Calculated properties

Task: estimate the r2SCAN-D4//ωB97X-D3(BJ) result for the gas-phase dissociative ionization e⁻ + FeCpCl(CO) → FeCpCl + CO⁺ + 2 e⁻ (remark: not checked against measurements; a ground state's spin is unsure).
Answer: thermochemical threshold energy at 0 K 14.82 eV

Task: estimate the rev-vdW-DF2 result for substitutional P at a top-layer Al site of the Al-terminated γ-TiAl(110) surface (indices of the four-atom cell).
Answer: height of P above the clean surface's top atoms -0.34 Å, displacement of P from the lattice site 0.34 Å, distance from P to the nearest Al 2.48 Å, distance from P to the nearest Ti 2.59 Å, Bader charge of P -1.65 e and largest displacement of a host atom 0.08 Å